DFT-r2SCAN predicts that Sr incorporated on the Ga sublattice (Sr_Ga) in Al7 Ga1 N8 [Cm] (chemically ordered alloy) has a nearest-neighbour Sr–N distance, charge state 0 of 2.26 Å, a strontium displacement from the lattice site in the 0 charge state of 0.17 Å, a nearest-neighbour Sr–N distance, charge state -1 of 2.30 Å and a strontium displacement from the lattice site in the -1 charge state of 0.02 Å.